Computed values

Formula & Space group & Case & Method & Result & lab value \\
\hline
trigonal AlWCO & P3m1 & - & r²SCAN & density of states within about 0.2 eV of the Fermi level 0.416 states/eV per atom; mean Fermi velocity 3.227 10⁵ m/s; Drude plasma energy (mean over directions) 3.397 eV; Drude plasma energy (in the basal plane) 3.713 eV; Drude plasma energy (along c) 2.655 eV; resistivity times mean free path, ρλ (mean over directions) 15.25 10⁻¹⁶ Ω m² & - \\
trigonal HfWC & P3m1 & - & r²SCAN & density of states within about 0.2 eV of the Fermi level 0.242 states/eV per atom; mean Fermi velocity 2.391 10⁵ m/s; shear modulus (Hill average) 129.3 GPa; Young's modulus (Hill average) 330.7 GPa; elastic constant C11 437.6 GPa; elastic constant C12 163.9 GPa & - \\
AlB2-type ZrB$_2$ & - & -1.6% biaxial strain in the (11-20) plane & r²SCAN & density of states within about 0.2 eV of the Fermi level 0.097 states/eV per atom; Drude plasma energy (mean over directions) 4.588 eV; resistivity times mean free path, ρλ (mean over directions) 22.80 10⁻¹⁶ Ω m²; energy relative to the unstrained cell 10.25 meV/atom; mean in-plane stress, positive in tension -10.33 GPa & - \\
cubic K & Im$\bar{3}$m & - & WC & density of states within about 0.2 eV of the Fermi level 0.735 states/eV per atom; mean Fermi velocity 8.367 10⁵ m/s; Drude plasma energy (mean over directions) 4.229 eV; resistivity times mean free path, ρλ (mean over directions) 21.75 10⁻¹⁶ Ω m² & plasma energy 3.72 eV (bcc, optical) \\
B2 TiRu & Pm$\bar{3}$m & at 1.5 GPa & PBEsol & density of states within about 0.2 eV of the Fermi level 0.253 states/eV per atom; mean Fermi velocity 7.406 10⁵ m/s; Drude plasma energy (mean over directions) 5.019 eV; resistivity times mean free path, ρλ (mean over directions) 14.33 10⁻¹⁶ Ω m² & - \\
D022 TiAl$_3$ & - & +1.6% uniaxial strain along [001], other dimensions held & r²SCAN & density of states within about 0.2 eV of the Fermi level 0.389 states/eV per atom; mean Fermi velocity 5.189 10⁵ m/s; Drude plasma energy (mean over directions) 4.452 eV; Drude plasma energy (in the basal plane) 4.615 eV; Drude plasma energy (along c) 4.106 eV; resistivity times mean free path, ρλ (mean over directions) 14.51 10⁻¹⁶ Ω m² & - \\
CsCl-type YAu & - & - & optB88-vdW & density of states within about 0.2 eV of the Fermi level 0.604 states/eV per atom; mean Fermi velocity 6.069 10⁵ m/s & - \\
damiaoite (PtIn$_2$) & - & - & LDA & density of states within about 0.2 eV of the Fermi level 0.372 states/eV per atom; mean Fermi velocity 11.59 10⁵ m/s & - \\